Simulation summary

DFT (LDA) run on PdPtTe4 (C2/m, #12), (010)-oriented surface, 4.0 Å thick film finished: work function Φ = 4.41 eV